First-principles data

V4BeB4 in I4/mmm
functional: r2SCAN
volume: 9.1 Å³/atom

Cu2IrO5 in C2/c
functional: r2SCAN
largest atomic moment: 0.75 μB
magnetisation: 0.00 T
size of the spin polarisation at Fermi level: 0.00 %
lead of parallel spins over the best other order: -57 meV per magnetic atom

CoPdGa in Pnma
functional: r2SCAN
bulk modulus: 153 GPa

Li4Pb3Ni3Nb2O16 in P1
functional: r2SCAN+U
bulk modulus: 95 GPa

CuAu-type NiPt
functional: r2SCAN
bulk modulus: 234 GPa

La2YCuO5 in C2/m
functional: r2SCAN
volume: 17.4 Å³/atom

Ni7(TeO3)6Cl2 in R-3
functional: r2SCAN+U
largest atomic moment: 1.70 μB
magnetisation: 0.00 T
lead of parallel spins over the best other order: -2 meV per magnetic atom

Ga2GeO5 in C2/m
functional: r2SCAN
volume: 11.6 Å³/atom